* tetragonal ordered PbZr0.5Ti0.5O3 (space group #107): PBE+U (remark: doubtful: the cell and its end members may not have kept one structure) excess enthalpy over a mechanical mixture of P4mm PbTiO3 and P4mm PbZrO3 0.087 meV/atom